{"formula": "a regular Si-O bond near the interface of SiO2 on Si(001)", "case": "0.7 Å into the amorphous SiO2 from interface 1, total charge 0, reaction: among the atoms of Si-O + HF, a step that breaks F-H and forms Si-F and O-H", "xc": "DFT (r2SCAN)", "remark": "one path at one site in one model; a more direct path may be much lower; not checked against measurements", "energy of the transition state relative to the neutral site alone and HF in the gas [eV]": 0.89}
{"formula": "oxygen vacancy near the GeO2/Ge(001) interface", "case": "2.1 Å into the amorphous GeO2 from interface 1, total charge 0, reaction: Ge-Ge + HF → Ge-F + H-Ge", "xc": "r2SCAN+rVV10", "remark": "one path at one site in one model; not checked against measurements", "energy of the transition state relative to the neutral site alone and HF in the gas [eV]": 1.58, "energy of the final state relative to the neutral site alone and HF in the gas [eV]": -0.01}
{"formula": "regular Al-O bond near the a-Al2O3/a-SiO2 interface", "case": "0.6 Å into the amorphous Al2O3 from interface 1, total charge 0, reaction: among the atoms of Al-O + HF, a step that breaks Al-O, Al-O, Al-F and O-H and forms Al-F, Al-F, O-H and O-H", "xc": "RPBE", "remark": "one path at one site in one model; a more direct path may be much lower; not checked against measurements", "energy of the transition state relative to the neutral site alone and HF in the gas [eV]": 2.12}
{"formula": "ordinary near-interface As–As bond in Al2O3/GaAs(001) (As-terminated substrate)", "case": "1.0 Å into the GaAs from interface 1, the upper As-terminated (001) face of GaAs against Al2O3, total charge 0, reaction: among the atoms of As-As + HF, a step that breaks As-H and forms As-H", "xc": "HISS", "remark": "one path at one site in one model; a more direct path may be much lower; not checked against measurements", "energy of the transition state relative to the neutral site alone and HF in the gas [eV]": -0.23}